DFT results

orthorhombic InAgSbS4 (Imma, orthorhombic), (103) surface plane, terminated by a half-occupied layer of Sb, with 3 S beneath by DFT-r2SCAN -> outer atoms move out from slab middle (Sb) -0.34 Å
CsCu2Sc3Te6 (C2/m), (010) surface, ending in CsCu2Sc3Te6 over CsCu2Sc3Te6 by r²SCAN+rVV10 -> outer atoms move out from slab middle (Cu) -0.64 Å, outer atoms move out from slab middle (Sc) -0.37 Å, outer atoms move out from slab middle (Cs) 0.13 Å
AgAlTe2 (I-42d), (102) surface, ending in Te over Ag2Al2Te2 by r²SCAN+rVV10 -> outer atoms move out from slab middle (Te) 0.46 Å
trigonal V10Si6C (P-31m, trigonal), (0001) surface plane, terminated by a half-occupied layer of V, with V3Si3 beneath by DFT-r2SCAN -> outer atoms move out from slab middle (V) -0.04 Å
orthorhombic Os2ThB2 (Fddd, orthorhombic), (001) surface plane, Os-terminated, with ThB2 beneath by DFT-r2SCAN -> outer atoms move out from slab middle (Os) -0.25 Å
orthorhombic LiK3Si4 (Pnma, orthorhombic), (101) surface plane, terminated by 2 K, with K beneath by DFT-r2SCAN -> outer atoms move out from slab middle (K) -0.52 Å
tetragonal MnLa2BaS5 (I4/mcm, tetragonal), (102) surface plane, La-terminated, with S beneath by DFT-r2SCAN -> outer atoms move out from slab middle (La) -0.34 Å
Rb2Co3S4 (Ibam), (110) surface, ending in Rb over 2 S by DFT-r2SCAN -> outer atoms move out from slab middle (Rb) 0.00 Å